Computed values

According to PBEsol, the band of the bend of OH bonded to two Hf (the 4th highest in wavenumber of 4 such; one mode per cell) at the reacting site after the step O-H* + Si(nPr)Cl3 → O-Si(nPr)Cl2* + HCl on hydroxylated monoclinic HfO2(-111), with 2.3 terminal OH and 2.3 bridging OH per nm² (1.3 nm² cell) (remark: such values missed their lab check in r2SCAN+rVV10; the product may have lower forms) has a harmonic frequency of 813 1/cm.